DFT results

- magnesia in Fm-3m, Co-on-Mg substitution (CoMg), net spin 3 μB at charge 0 and 2 μB at charge -1: HSE06 (remark: such barriers missed their lab check, and real ones can be far lower) classical barrier to electron trapping by the defect in charge state 0, from configuration-coordinate curves 0.01 eV, Marcus activation energy for electron capture by the defect in charge state 0 0.01 eV
- zinc-blende gallium(III) arsenide, Ru interstitial (Ru<sub>i</sub>), net spin 1 μB at charge +1 and 2 μB at charge 0: HSE06 (remark: from an extrapolated curve; such barriers missed their lab check, and real ones can be far lower) classical hole trapping barrier from configuration-coordinate potential energy curves, defect charge 0 before capture 0.23 eV
- alpha-germanium, As–P complex (AsGe–PGe), net spin 1 μB at charge +1 and 0 μB at charge 0, in a metastable form at charge 0: HSE06 (remark: the pair isn't bound at some charges; from an extrapolated curve; such barriers missed their lab check, and real ones can be far lower) classical barrier to electron trapping by the defect in charge state +1, from configuration-coordinate curves 0.12 eV
- baddeleyite (zirconium dioxide), N interstitial (N<sub>i</sub>), net spin 1 μB at charge -2 and 0 μB at charge -3: r²SCAN (remark: one charge is never the lowest (negative U); the carrier changes its orbital on the way; such barriers missed their lab check, and real ones can be far lower) classical barrier to electron trapping by the defect in charge state -2, from configuration-coordinate curves 0.04 eV, Marcus activation energy for electron capture by the defect in charge state -2 0.03 eV
- C-type scandia, Al-on-Sc substitution (AlSc), on the Sc site with 6 O neighbours at a mean 2.12 Å, net spin 1 μB at charge +1 and 0 μB at charge 0, in a metastable form at charge 0: DD-r2SCAN (remark: from an extrapolated curve; such barriers missed their lab check, and real ones can be far lower) classical hole trapping barrier from configuration-coordinate potential energy curves, defect charge 0 before capture 0.01 eV, Marcus-theory energy barrier to hole capture, initial charge 0 0.01 eV
- anatase TiO2 in I41/amd, Cr on Ti's site, net spin 1 μB at charge +3 and 2 μB at charge +2: HISS (remark: the same atoms are lower as another defect; the spin is unsure; from an extrapolated curve; such barriers missed their lab check, and real ones can be far lower) classical barrier to electron trapping by the defect in charge state +3, from configuration-coordinate curves 1.62 eV
- α-quartz silicon dioxide in P3<sub>2</sub>21, Al–Zr complex (AlSi–ZrSi), net spin 2 μB at charge +1 and 1 μB at charge 0, in a metastable form at charge +1: HISS (remark: the same atoms are lower as another defect; a real capture probably passes through an excited state; such barriers missed their lab check, and real ones can be far lower) classical hole trapping barrier from configuration-coordinate potential energy curves, defect charge 0 before capture 0.13 eV
- cubic indium(III) phosphide in F-43m, Na-on-In substitution (NaIn), net spin 0 μB at charge 0 and 1 μB at charge -1: DD-r2SCAN (remark: the spin is unsure; the carrier changes its orbital on the way; one vibration describes it poorly; from an extrapolated curve; such barriers missed their lab check, and real ones can be far lower) classical barrier to electron trapping by the defect in charge state 0, from configuration-coordinate curves 0.17 eV, classical hole trapping barrier from configuration-coordinate potential energy curves, defect charge -1 before capture 0.49 eV